Calculated properties

Pd [Fm3̄m], (111) surface plane, 9.1 Å slab
functional: PBE
mean distance to the nearest neighbour: 2.785 Å
distance between the film's outermost nuclei: 6.838 Å
shortest distance between two atoms: 2.780 Å